Simulation summary

Compound & Symmetry & System & Theory & Remark & Result \\
\hline
reaction Ru(CH2CHCHCH2)(PhEt)* + O* → Ru(CH2CHCHCH)(PhEt)* + OH* on Ru(10-15) precovered with 5.9 O per nm² & - & 1.69 nm² cell, PhEt: ethylbenzene & r2SCAN+rVV10//rev-vdW-DF2 & the same calculation in rev-vdW-DF2 missed its lab check on clean surfaces' barriers; the layer rearranges into a higher form than its reference, and a lower one may exist; the search may have missed a lower arrangement of the layer & activation energy relative to the separately adsorbed reactants 1.11 eV \\
amorphous In-Ga-O with In:Ga = 2:1 & - & In atom (bonded to 6 O; 3.84 Å from the defect) at interstitial H (charge -1; as a hydroxyl; nearest metals In at 2.6 Å, In at 2.8 Å, In at 2.8 Å, In at 2.8 Å and Ga at 2.8 Å) & r²SCAN & such values missed their lab check, which had only other elements; a learned potential made the glass; metals trap two of the electrons, and in HSE06 such forms are almost never as stable as charge +1; includes a lasting rearrangement of the glass & C_Q (e²qQ/h) of ¹¹⁵In -282 MHz; EFG asymmetry parameter η 0.62 \\
the reaction Pt(CH2CHCH2)2* → Pt(CH2CHCH2)(CH2CHCH)* + H* on Si-terminated PtSi(011) (axes b < a < c) precovered with 15.8 Si per nm² & - & 1.58 nm² cell & harmonic transition-state theory on r2SCAN+rVV10//rev-vdW-DF2 & the same calculation in rev-vdW-DF2 missed its lab check on clean surfaces' barriers; the surface itself rearranges; the layer rearranges into a higher form than its reference, and a lower one may exist; the search may have missed a lower arrangement of the layer; may be too fast, as any rise to the separated fragments isn't counted & log10 of the forward rate constant in s⁻¹ at 200 °C -1.6; log10 of the forward rate constant in s⁻¹ at 300 °C 0.9; log10 of the forward rate constant in s⁻¹ at 400 °C 2.7; log₁₀ of the surface reaction probability per collision from the gas phase at 300 °C 0.0 \\
OsAl & Pm$\bar{3}$m & iodine trapped by the osmium vacancy, I next to 8 Al and 6 Os, including the vacancy's formation, I taken from I2 gas, removed Os referred to the pure element & PBEsol on rescaled r2SCAN geometries & not checked against measurements & heat of solution without zero-point correction 3.81 eV; ΔE$_{sol}$ (with r2SCAN ZPE correction) 3.82 eV \\
Mo & Im-3m & I trapped at a vacancy, I next to 14 Mo & r²SCAN & - & I LVM energy (lowest of 3 modes, fixed host) 18 meV; intermediate ħω of the three localized I modes in a rigid host lattice 18 meV; highest I vibrational frequency ħω in the rigid-lattice approximation 18 meV \\
H-terminated Si$_{0.5}$Ge$_{0.5}$(100)-(2×1) with one H per dimer atom & - & etch step (*Si)Ge(OH)3 + H2O(g) → *SiH + Ge(OH)4(g) (H2O breaking the last Ge-Si back bond; once the site has reacted with 2 H2O), at the Ge that starts bonded to O at 1.78, O at 1.79, O at 1.80 and Si at 2.39 Å, whose 2.39 Å bond breaks, 1.22 nm² cell & HSE06-D3(BJ)//r2SCAN+rVV10 with a CCSD(T) cluster correction & r2SCAN+rVV10 missed its lab check on barriers; a lower path may exist; may include the relief of strain in an etched pit; one random arrangement of the alloy & backward activation energy E$_a$,b (adsorbed products as reference) 2.29 eV \\
vitreous TiSi$_2$O$_6$ & - & one CH4 molecule & PBE0-D3(BJ) on r2SCAN+rVV10 geometries & not checked against measurements; a learned potential made the glass; in some cells counted from a lower form of the glass & median over 5 cells of the minimum solution energy (relative to the free gas, negative if bound) -0.33 eV \\
W at the coincidence interface of Rh(111) with N-terminated wurtzite AlN(000-1) & - & one solute atom per 0.75 nm², matched at 4:3 surface cells, rotated by 30°, AlN strained by -0.1% and -0.1% & r²SCAN & not checked against measurements; an idealized interface, with no sites tried inside the AlN; includes a transfer of charge that parted faces wouldn't have & E$_{seg}$^FS, solute from a bulk substitutional site in Rh to the AlN fracture surface (negative = binding) -0.43 eV \\
regular Si atom (as a self-trapping site) near the interface of HfO2/SiO2 on Si(001) & - & 2.5 Å into the amorphous SiO2 from interface 4, the lower (001) face of Si against SiO2, at a site bonded to 4 O & r²SCAN & one site in one model; shallow levels aren't counted & stable defect charge state q from VBM to CBM of Si 0.00 e \\
pre-reactive complex for gas-phase ligand exchange between Ti(CH$_3$)Cl$_3$ and AlH(CH$_3$)$_2$ to form TiH(CH$_3$)Cl$_2$ and Al(CH$_3$)$_2$Cl & - & singlet & PBE0-D3(BJ)//ωB97X-D3(BJ) & not checked against measurements & H$_{rel}$ (298 K, separated reactants as zero) -57.9 kJ/mol \\
NH$_2$ adsorbed on fluorinated rutile GeO$_2$(110) with 5.6 terminal and 5.6 bridging F per nm² & - & coverage 0.93 per nm², intact & r2SCAN+rVV10 & - & surface distortion energy 0.02 eV; E$_{def}$(adsorbate) 0.01 eV; interaction energy between the deformed adsorbate and the deformed surface -0.33 eV; non-local van der Waals contribution to the adsorption energy -0.10 eV; ΔZPE of adsorption 0.05 eV; highest-frequency harmonic mode of the adsorbate 3479 cm⁻¹ \\
InGaZnO$_4$ (space group R3m) with 4% Ge substitution on the Zn sublattice (4.9×10²⁰ cm⁻³) & - & crystal with Ga and Zn in separate layers, periodic array of neutral dopants, at the undoped r2SCAN lattice, site symmetry 3m & r²SCAN & not checked against measurements & mean bond distance between the germanium atom and its first neighbours 1.800 Å; minimum nearest-neighbor bond length d$_{min}$ of Ge 1.798 Å; longest Ge nearest-neighbor bond length 1.804 Å; Ge displacement from the substitutional site 0.02 Å; mean NN distance d$_{NN}$ of the replaced atom (undoped host) 1.987 Å \\
amorphous Ga-Zn-O with Ga:Zn = 5:1 & - & Ga atom (bonded to 5 O; 3.24 Å from the defect) at interstitial H (charge -1; as a hydroxyl; nearest metals Ga at 2.4 Å, Ga at 2.6 Å, Zn at 2.6 Å, Ga at 2.7 Å and Zn at 2.9 Å) & HSE06 on r2SCAN geometries & such values missed their lab check; a learned potential made the glass; metals trap two of the electrons; includes a lasting rearrangement of the glass & ⁷¹Ga quadrupolar coupling constant C_Q -16.4 MHz \\
SiH$_2$Cl$_2$ adsorbate on the Si-terminated (111) surface of CoSi$_2$ precovered with 3.4 C₂H₅C₅H₄ per nm² & - & 1.49 nm² cell & rev-vdW-DF2 & this method missed its lab check on clean surfaces; the layer has a lower arrangement that the search missed; the clean surface's cell may differ in width & change in E$_{ads}$ with respect to the pristine surface (positive = less strongly bound) -0.04 eV \\
interstitial O atom close to the interface between SiO$_2$ and 4H-SiC(11$\bar{2}$0) & - & 0.8 Å into the amorphous SiO2 from interface 1, bonded to 2 Si at charge +1, bonded to 2 Si at charge -2, Fermi level at the VBM of 4H-SiC, against O2 molecules & HISS & one site in one model; its rebonding leaves an atom further out short of a bond; the defect moves or rebonds away from this site; its depth differs with its charge; not checked against measurements & formation energy (q = -1) 1.36 eV \\
one F atom on free-standing graphene with a divacancy whose 4 rim atoms each carry one H & - & - & rev-vdW-DF2 on r2SCAN+rVV10 geometries & r2SCAN+rVV10 missed the one such barrier measured; the highest hop lies on one face, not in the crossing; partly strain, at r2SCAN+rVV10's lattice constant & through-sheet diffusion barrier measured from the landing position 1.70 eV; energy of the penetration transition state with respect to the isolated atom -1.09 eV; permeation transition-state energy relative to ½ F$_2$ 0.09 eV; E$_{TS}$ for crossing the sheet vs an adatom on the pristine sheet 0.80 eV \\
β-Si$_3$N$_4$(0001) surface with 6.0 NH$_2$/nm² and 6.0 NH/nm² & - & reaction N-Si(SiCl3)Cl2* + NH2 → N-Si(SiCl3)Cl(NH2)* + Cl (ligand's substitution by a radical; following N-H* + Si2Cl6 → N-Si(SiCl3)Cl2* + HCl; the grafted Si is bonded to one NH of the surface; SiCl3 = trichlorosilyl), 1.50 nm² cell & transition-state theory on r2SCAN+rVV10 & not checked against measurements; a barrierless path may exist & log10(r/s⁻¹) per free site from the gas at 1 Torr and 300 °C -0.3; log10(r/s⁻¹) per free site from the gas at 1 Torr and 400 °C 0.1; log₁₀ k from the initial state at 100 °C, with k in s⁻¹ 5.6; log₁₀ k from the initial state at 200 °C, with k in s⁻¹ 6.9; log₁₀ k from the initial state at 300 °C, with k in s⁻¹ 7.6 \\
α-Al$_2$O$_3$(0001) (hydroxylated, bridging OH: 15.3 nm⁻²) & - & band of the Al-O stretch of OH bonded to two Al and Hf (mixed with the Hf-O stretch of OH bonded to Hf; one mode per cell) at the reacting site after the step O-HfCl3* + H2O → O-HfCl2(OH)* + HCl (earlier: HfCl4 binds at O-H and loses Cl as HCl), 1.4 nm² cell & PBEsol & such values missed their lab check in r2SCAN+rVV10; the product may have lower forms; less sure, as it couples to atoms that were held & ω$_{harm}$ 625 cm⁻¹ \\
wurtzite ZnS with Mg on 50% of the cation sites & - & stress-free, one quasi-random Zn24Mg24S48 cell & r2SCAN+rVV10 & - & density 3.055 g/cm^3; effective polar-mode frequency perpendicular to the c-axis 311 cm⁻¹; effective frequency of polar phonons polarized along c 303 cm⁻¹ \\
the aqueous oxidation of the Si-As bond of SiH2(OH)-AsH2 (a cluster model of arsenic-doped silicon) by ClO⁻ & - & 3 further explicit waters, etchant at 1 mol/L, one-step oxidation & ωB97M-V/SMD//B3LYP-D4 & this method missed its lab check; only the oxidant's O transfer was searched, and its Cl transfer may be much faster & Gibbs free energy barrier at 25 °C (largest rise from the reactants or any preceding minimum) 35.5 kJ/mol; base-10 logarithm of the per-bond Eyring rate in s⁻¹ at 25 °C and an etchant concentration of 1 mol L⁻¹ 6.6; log10 of the bimolecular Eyring rate constant per bond (L mol⁻¹ s⁻¹, 25 °C, dilute limit) 6.6 \\
initially bare W(110), after adsorbing 7.1 N per nm² & - & 0.85 nm² cell & r2SCAN+rVV10 & from a provisional projection & ⟨ICOHP⟩ of N–W bonds, added N bound to 3 W -5.82 eV; ICOBI bond index of the N–W bonds, averaged over added N with W coordination number 3 0.80 \\
otherwise uncovered (110) surface of GaSb & - & reaction AsH2* + H* → AsH* + H2(g) (elimination from an adsorbed fragment; the group's H leaves with the other site's H) at two bonded surface atoms (Ga-AsH2 and Sb-H), 1.58 nm² cell & transition-state theory on r2SCAN+rVV10 & not checked against measurements & common logarithm of the reaction rate constant over the barrier (s⁻¹) at T = 400 °C 2.1; common logarithm of the reaction rate constant over the barrier (s⁻¹) at T = 550 °C 3.9; common logarithm of the reaction rate constant over the barrier (s⁻¹) at T = 700 °C 5.2 \\
fluorinated bixbyite In$_2$O$_3$(111) with 3.4 F/nm² & - & ligand transfer F* + AlCl(CH3)2 → CH3* + AlFCl(CH3), which hands CH3 to a top In atom (originally bonded to 3 O and 3 F; already with 2 CH3 in place of as many F; already 2.7 Å from its original site), 1.78 nm² cell & ωB97M-V//r2SCAN+rVV10 & not checked against measurements; the reagent may bind far more strongly at the surface's O & reactant adsorption energy before reaction (negative means binding) -2.53 eV \\
dissociation of adsorbed HCN into adsorbed CH and N on N-precovered Ir(111) (3.9 N atoms per nm²) & - & 1.03 nm² cell & harmonic transition-state theory on rev-vdW-DF2 & this method missed its lab check on clean surfaces' barriers; the barrier may be too high, as the path starts above the reactants' lowest state; the layer rearranges into a higher form than its reference, and a lower one may exist & log10 of the forward rate constant in s⁻¹ at 200 °C -1.7; log10 of the forward rate constant in s⁻¹ at 300 °C 0.6; log10 of the forward rate constant in s⁻¹ at 400 °C 2.3; 300 °C reverse rate constant per site at unit coverages, log10(k/s⁻¹) -0.7 \\